At the CCSD(T)//ωB97X-D3(BJ) level, gas-phase negative ion formation via e⁻ + Hf(O)H2 → HfH2 + O⁻ (remark: not checked against measurements) shows a thermochemical threshold at 0 K of 6.52 eV.

According to r²SCAN-D4//ωB97X-D3(BJ), the gas-phase ion-pair formation e⁻ + SbH2(tBu) → SbH(tBu)⁺ (rearranged) + H⁻ + e⁻ (remark: not checked against measurements) has a thermochemical threshold at 0 K of 9.62 eV.